Al₃As₂Sb (P3m1, no. 156), uniaxially strained by +1.5% along [1-100] by PBEsol => mean transverse normal strain -0.369 %
potassium lithium bismuth oxide (KLiBi₂O₆) (R32, no. 155), uniaxially strained by -1% along [1-100] by PBEsol => mean transverse normal strain 0.266 %
Zn₅S₂Se₂Te (I-4m2, no. 119), uniaxially strained by +1% along [001] by PBEsol => mean transverse normal strain -0.358 %
hafnium zirconium nitride (HfZr₄N₅) (I4/m, no. 87), uniaxially strained by -1% along [001] by PBEsol => mean transverse normal strain 0.146 %
Ge₅Sn (I-4m2, no. 119), uniaxially strained by -0.75% along [001] by PBEsol => mean transverse normal strain 0.226 %
NiAs-type FeO, uniaxially strained by +4.5% along [11-20] by PBE => mean transverse normal strain -1.460 %
InAlNSb (P3m1, no. 156), uniaxially strained by -2% along [0001] by PBE => mean transverse normal strain 0.588 %
lead zirconium titanium oxide (Pb₂ZrTiO₆) (P4mm, no. 99), uniaxially strained by -3% along [110] by PBE => mean transverse normal strain 2.889 %
Ti₅Al₂C₃ MAX phase, uniaxially strained by -0.5% along [0001] by PBE => mean transverse normal strain 0.082 %
chalcopyrite ZnGeAs2 (I-42d), +1% uniaxial strain along [001] by PBE => mean transverse normal strain -0.306 %
Ba2MnReSb4 (I-4m2), -0.75% uniaxial strain along [110] by PBE => mean transverse normal strain 0.187 %
gallium aluminum nitride (GaAlN₂) (R3m, no. 160), uniaxially strained by -1.5% along [11-20] by PBEsol => mean transverse normal strain 0.364 %
intermetallic CoAg₂Cu (R3m, no. 160), uniaxially strained by -1% along [0001] by PBE => mean transverse normal strain 0.247 %
AgNO₃ (R3c, no. 161), uniaxially strained by -1% along [0001] by PBEsol => mean transverse normal strain 0.306 %
Cd₂STe (P3m1, no. 156), uniaxially strained by +1% along [11-20] by PBEsol => mean transverse normal strain -0.383 %
barium lead titanium oxide (Ba₄PbTi₅O₁₅) (P4/mmm, no. 123), uniaxially strained by -1.5% along [110] by r2SCAN => mean transverse normal strain 0.358 %
hcp Zn (P63/mmc), +1% uniaxial strain along [0001] by PBE => mean transverse normal strain -0.052 %
tetragonal rutile SnO₂, uniaxially strained by -2% along [001] by PBEsol => mean transverse normal strain 0.749 %
BP (P63/mmc), +1% uniaxial strain along [1-100] by rev-vdW-DF2 => mean transverse normal strain -0.132 %
magnesium zinc oxide (MgZn₃O₄) (P-4m2, no. 115), uniaxially strained by +3% along [110] by PBEsol => mean transverse normal strain -1.289 %
1T-SnS₂, uniaxially strained by -2.4% along [1-100] by PBE+D3(BJ) => mean transverse normal strain 0.684 %
LiSbTe₂ (P-3m1, no. 164), uniaxially strained by -3% along [0001] by PBEsol => mean transverse normal strain 0.758 %
In3AlO6 (R3), -2.4% uniaxial strain along [0001] by PBE => mean transverse normal strain 0.554 %
BiIn3O6 (R3), +1% uniaxial strain along [11-20] by PBE => mean transverse normal strain -0.366 %
CuAu-I-type PtMn, uniaxially strained by +1% along [001] by PBEsol (remark: doubtful: the run may have ended in a false, metastable or unconverged electronic or spin state) => mean transverse normal strain -0.376 %
intermetallic CaMg₂Bi₂ (P-3m1, no. 164), uniaxially strained by +1% along [1-100] by PBEsol => mean transverse normal strain -0.264 %
zirconium tantalum carbide (ZrTa₄C₅) (R-3m, no. 166), uniaxially strained by +2.4% along [0001] by r2SCAN => mean transverse normal strain -0.612 %
SnCd3Se2Te2 (P4mm), +1.6% uniaxial strain along [110] by rev-vdW-DF2 => mean transverse normal strain -0.368 %
potassium platinum carbide (K₂PtC₂) (P-3m1, no. 164), uniaxially strained by +1% along [11-20] by r2SCAN => mean transverse normal strain -0.265 %
ScGe2NbO8 (I-4), +1% uniaxial strain along [001] by PBEsol => mean transverse normal strain -0.208 %
Ge₃Sn₂C₃ (P3m1, no. 156), uniaxially strained by +2.4% along [0001] by rev-vdW-DF2 => mean transverse normal strain -0.047 %
sodium yttrium fluoride (NaYF₄) (R-3m, no. 166), uniaxially strained by +1.5% along [0001] by PBE => mean transverse normal strain -0.207 %